First-principles data

According to PBEsol ΔSCF on r²SCAN geometries, the vacancy-Ga pair (V_In–Ga_In) in bixbyite indium oxide (charge -1, on the In site with 6 O at 2.13 to 2.23 Å, atom: O with 1 O at 1.50 Å and 2 In at 2.26 to 2.29 Å, 1.9 Å from the defect) (remark: such values missed their lab check) has an EB(O 1s) − EB(O 1s, perfect crystal) of 0.99 eV.
According to RPBE//rev-vdW-DF2, the decomposition of surface-bound HCOOH to surface-bound HCOO and H on Rh(211) with 9.4 coadsorbed CO per nm² (supercell area of 1.07 nm²) has an Ea of the reverse step, with the products adsorbed apart as the reference of 0.55 eV, an apparent activation barrier, referenced to the gas-phase reactant of 1.73 eV and a transition-state destabilisation relative to the clean surface, both energies referenced to the gas (positive = less stable) of 1.55 eV.
According to DD-PBE0 on HSE06 geometries, Au on Si's site next to Sb on Si's site in diamond cubic Si [Fd-3m] (charge 0, spin 1, about C3v symmetry, nucleus: Sb with 3 Si at 2.52 to 2.53 Å and 1 Au at 2.62 Å, part of the defect, 2.62 Å from the atom with the most spin) (remark: the ground state is unsure; rough, as it's sensitive to the k-mesh; the isotropic part lacks core polarization) has an isotropic ¹²¹Sb hyperfine coupling constant of -72.8 MHz and an anisotropic ¹²¹Sb hyperfine constant b (A∥ = a + 2b) of -2.06 MHz.
At the r²SCAN+rVV10 level, a cluster of 2 bismuth atoms on the otherwise adsorbate-free (110) face of rutile TiO2 (most favorable stacked or standing-up configuration) (remark: depends on the slab's thickness) shows a shortest Bi-Bi bond length in the cluster of 2.64 angstrom, a shortest adsorbate–Ti(surface) distance of 3.24 angstrom, a total Bader charge of the cluster of 0.13 e, a cluster-projected net spin moment, Hirshfeld scheme of 0.0 μB and a cluster–support adhesion energy, E_adh (gas-phase cluster fixed in the adsorbed geometry as reference, positive for binding) of 0.50 eV.